Q: What does r2SCAN give for Sc<sub>2</sub>O<sub>2</sub>(SeO<sub>3</sub>) in P2<sub>1</sub>/c?
A: The electron band mass is 2.20 mₑ.

Task: estimate the r²SCAN+rVV10 result for AcCuUS<sub>5</sub> in C2/c.
Answer: average volume of copper atoms by Bader partitioning 13.7 Å³, average volume of actinium atoms by Bader partitioning 25.2 Å³, average volume of uranium atoms by Bader partitioning 17.5 Å³ and average volume of sulfur atoms by Bader partitioning 27.4 Å³